Calculated properties

Task: estimate the DFT (r2SCAN) result for Ir₄SeO₇ in P1 (middle pair).
Answer: DOS within ~0.4 eV of EF 0.501 states/eV per atom and defect pairing energy (negative when pairing is favourable) -0.840 eV

Q: What does DFT (r2SCAN) give for a neutral In-on-Y antisite (site 5 of 5) in Y12In3Al in P4/mmm (32-atom cell, from the pure elements)?
A: The E_form is -0.86 eV.

Task: estimate the hybrid DFT (HSE06) result for the (100) surface of InGaAl2P4 in I-42m (13.9 Å film).
Answer: theoretical energy band gap 1.94 eV

Q: What does MACE-MPA-0 (machine-learned potential) give for Mo₃Ta₂ in P4/mmm?
A: The formation energy from the elements is -0.17 eV per atom.